Calculated properties

Compound  Space group  Functional  Shortest distance from O to its first shell of neighbours [Å]  Longest distance from O to its first shell of neighbours [Å]
monoclinic YLuH2O2S2  Pm, No. 6  DFT (r2SCAN)  0.972  0.973